| compound | space group | system | theory | remark | result |
|---|---|---|---|---|---|
| Ga$_2$ZnSiAs$_4$ | P-42m | - | G0W0 from r2SCAN (with r2SCAN's spin-orbit coupling added) | - | calculated E$_g$^dir (G0W0+SOC) 1.32 eV; calculated E$_g$,dir − E$_g$ (G0W0+SOC) 0.20 eV |
| HfMg$_2$Te$_4$ | Cmmm | Li interstitial (Li$_{i}$) | r2SCAN+rVV10 | may include the filling of a band | binding energy of a single interstitial Li atom 1.04 eV; insertion voltage for a single Li atom 1.04 V |
| Pd$_2$Zn$_{35}$O$_{39}$ | P3 | - | NEVPT2 | - | Ni²⁺ ³T_2 absorption band energy 1.05 eV; Ni²⁺ ³T_1(F) absorption band energy 1.78 eV; Ni²⁺ ³T_1(P) band position 3.37 eV |
| (120) LaSr$_4$AsSe$_4$ surface | P4$_2$/m | - | r2SCAN+rVV10 | - | ionization potential (IP) 3.73 eV |
| VO2F | P21/c | - | r2SCAN+U+rVV10 | - | calculated bandgap 2.10 eV |
| (CO2)(PF5)2 | R-3m | - | DD-r2SCANH | - | energy by which the lowest direct gap exceeds the band gap with the DD-r2SCANH functional 0.00 eV |
| Ca7In2O10 | P-1 | (120) surface | r2SCAN meta-GGA | - | specific surface energy 0.80 J m-2 |
| Ni$_2$MgO$_4$ | Imma | - | r2SCANh | - | calculated direct band gap 2.08 eV; density ρ 4.97 g/cm³; energy relative to competing phases 4 meV atom⁻¹ |
| MgCd2As6O18 | R-3m | - | r2SCAN+rVV10 | - | elastic shear modulus 75 GPa; modulus of elasticity in tension 195 GPa |
| V$_2$C | P-3m1 | - | r2SCAN meta-GGA | - | bulk modulus K 236 GPa |
| Ga$_3$IO$_8$ | P2 | - | optB86b-vdW | - | density ρ 6.13 g/cm³; energy relative to competing phases 41 meV atom⁻¹ |
| Al$_2$GeS$_2$ | P-3m1 | - | HSE06 hybrid DFT | - | calculated bandgap 0.10 eV |
| Zn$_2$Pt$_5$Ge | Pbam | - | r2SCAN meta-GGA | - | elastic shear modulus 69 GPa |
| Lu$_2$Si$_2$O$_7$ | P4$_3$2$_1$2 | - | r2SCAN+U ΔSCF, scaled to measurement | - | estimated energy of the first Ce³⁺ 4f–5d absorption band 3.54 eV |
| Hf4Ir2Pd2Sn2SbAs | R3m | - | MS2 | - | magnetic moment 0.00 Bohr magnetons per atom |
| Nd$_4$Si$_2$O$_7$Se$_3$ | I4$_1$/amd | face: (0 0 1) | r2SCAN meta-GGA | - | area fraction of {001} facets in the Wulff shape 14 % |
| CaY6TcSi8O28 | P1 | (-221) surface | r2SCAN meta-GGA | may be polar | specific surface energy 1.21 J m-2 |
| TaFeO$_4$ | I4$_1$md | - | HSE06 hybrid DFT | - | calculated bandgap 3.53 eV |
| In$_2$K$_4$O$_5$ | P2$_1$/c | - | r2SCAN meta-GGA | - | calculated direct band gap 1.97 eV |
| (111) Al$_3$CuPN$_5$ surface | C222$_1$ | - | r2SCAN meta-GGA | may be polar | specific surface energy 2.47 J m-2 |
| Ga$_5$In$_3$Zn$_8$O$_{20}$ | R3m | - | r2SCAN meta-GGA | - | density ρ 6.16 g/cm³; energy relative to competing phases 34 meV atom⁻¹; cohesive energy per atom 4.33 eV/atom |
| RuSc$_4$CsS$_4$ | R-3m | - | r2SCAN meta-GGA | - | E$_{form}$ -1.61 eV/atom |
| Sc11Ti8Sb8Te3 | I4/mmm | - | GGA-PBEsol | - | density ρ 5.85 g/cm³; energy relative to competing phases 13 meV atom⁻¹; density of states at the Fermi energy 0.89 per eV per atom |
| TlSbO3 | P6322 | - | r2SCAN+rVV10 | - | elastic shear modulus 26 GPa; modulus of elasticity in tension 65 GPa |